First-principles data

Q: What does r²SCAN give for B₂MoZr (Pmc2₁)?
A: The volume is 11.8 Å^3/atom.

Task: estimate the HSE result for BiKSn (P6₃mc).
Answer: net magnetic moment μ 0.00 Bohr magnetons per atom

Task: estimate the r²SCAN result for AgGdP₂Zn (P3m1).
Answer: E_f -0.79 eV per atom

Q: What does r²SCAN+rVV10 give for Cl₇PtY (R3)?
A: The calculated monolayer E_g,dir − E_g is 0.00 eV, the depth of the highest occupied state below the vacuum level in an isolated layer is 7.87 eV, the vacuum level difference across the freestanding monolayer is 1.17 eV, the calculated E_g(monolayer) − E_g(bulk) is -0.02 eV and the net magnetic moment per unit area of a freestanding monolayer is 0 μB per nm².